Simulation summary

Q: What does HSE06 on r2SCAN geometries give for an In atom (neighbours O at 2.09, 2.14 and 2.17 Å; H at 2.25 Å; nearest metal Zn at 2.79 Å; 1.63 Å from the defect) with the most spin in its sphere at an O vacancy holding one H (charge 0; as H on metal; the missing O was bonded to 1 In and 3 Zn; nearest metals In at 1.6 Å, Zn at 2.2 Å, Zn at 2.3 Å, Zn at 3.0 Å and In at 3.2 Å) in amorphous form of InGaZnO4 (remark: a learned potential made the glass; it may ionize in a larger cell; this form is never the stable one in HSE06)?
A: The net s spin on the atom (in its PAW sphere) is 0.157 electrons, the net p spin on the atom (in its PAW sphere) is 0.062 electrons and the net d spin on the atom (in its PAW sphere) is 0.006 electrons.